Computed values

Crystal & Symmetry & System & Theory & Remark & E$_f$ [eV/atom] & experimental value \\
\hline
GaAl$_2$As$_3$ & #156 & - & DFT (PBEsol) & - & -0.39 & - \\
GaIn$_2$ScN$_4$ & #8 & - & DFT-LDA & doubtful: it includes the strain energy of another functional's geometry & -0.70 & - \\
CoSBr & #59 & - & rVV10 & - & -0.58 & - \\
ZrGeO$_4$ & #125 & - & DFT (PBE) & - & -2.45 & - \\
Ta$_2$ZrC$_3$ & #164 & - & SevenNet-0 (machine-learned potential) & - & -0.75 & - \\
SnSrTe$_3$ & #194 & - & PBE+D3(BJ) & - & -0.50 & - \\
TaNbS4 & P-6m2 & - & SevenNet-0 (machine-learned potential) & doubtful: it includes the strain energy of another functional's geometry & -1.02 & - \\
Pb8S6SeTe & R-3m & - & PET-OMAD-S (machine-learned potential) & - & -0.52 & - \\
Cr$_8$K$_5$O$_{16}$ & #2 & - & PBE+U & - & -2.17 & - \\
Pt$_2$Co$_3$Fe$_3$ & #47 & - & DFT-LDA & doubtful: it includes the strain energy of another functional's geometry & -0.03 & - \\
AlMnVC & #156 & P3m1 ordering, 33% unlike pairs & r2SCAN meta-GGA & doubtful: it includes the strain energy of another functional's geometry & -0.38 & - \\
Ba2TiSnO6 & P4/mmm & - & SevenNet-0 (machine-learned potential) & - & -2.68 & - \\
Ni$_2$Dy$_2$P$_3$ & #63 & - & DFT (PBE) & - & -0.99 & - \\
Ga$_3$B$_2$Sb$_5$ & #160 & - & DFT (PBEsol) & - & 0.23 & - \\
NbSiC$_2$ & #186 & - & PET-OMat-S (machine-learned potential) & - & 0.14 & - \\
C$_5$SiN$_8$ & #82 & - & DFT (PBEsol) & doubtful & 0.38 & - \\
Nb2CN & Imma & - & DFT (PBEsol) & - & -0.94 & - \\
Sc4YN5 & R-3m & - & DFT-LDA & doubtful: it includes the strain energy of another functional's geometry & -2.24 & - \\
AlMo$_3$C$_2$ MAX phase & - & - & DFT (PBEsol) & - & -0.11 & - \\
MgSiN$_2$ & #156 & - & DFT (PBEsol) & - & -0.90 & - \\
SnHfSr$_2$O$_6$ & #225 & - & MACE-MPA-0+D3(BJ) (machine-learned potential) & - & -3.06 & - \\
ordered Ge$_{0.5}$Si$_{0.5}$O$_2$ & #65 & - & r2SCAN meta-GGA & - & -2.33 & - \\
BiNbTe4 & P-6m2 & - & DFT (PBE) & doubtful: it includes the strain energy of another functional's geometry & -0.08 & - \\
Ni$_2$K$_3$F$_9$ & #194 & - & PBE+U & - & -2.46 & - \\
ZrTaSe$_2$ & #187 & - & DFT (PBE) & - & -0.51 & - \\
Ni$_3$Co$_3$Ru$_2$ & #99 & - & SevenNet-0 (machine-learned potential) & - & 0.10 & - \\
ordered Cd$_{0.5}$Hg$_{0.5}$I$_2$ & #115 & - & PET-MAD-S 1.6+D3(BJ) (machine-learned potential) & - & -0.76 & - \\
PtZrS$_4$ & #12 & - & DFT-LDA & doubtful: it includes the strain energy of another functional's geometry & -1.12 & - \\
CuO & Cmce & - & DFT-LDA & doubtful: it includes the strain energy of another functional's geometry & -0.60 & CuO (tenorite, C2/c): formation enthalpy = -157.3 kJ/mol, or -0.8152 eV/atom (298 K) \\
YAP (AlYO$_3$) & - & - & DFT (PBE) & doubtful: it includes the strain energy of another functional's geometry & -3.35 & formation enthalpy = -1813.4 kJ/mol (perovskite, 298 K) \\
Hg$_3$Se$_2$Te & #44 & - & DFT (PBE) & doubtful & -0.23 & - \\
Al$_4$NiCo$_2$Mn & #65 & Cmmm ordering, 43% unlike pairs & SevenNet-l3i5 (machine-learned potential) & - & -0.58 & - \\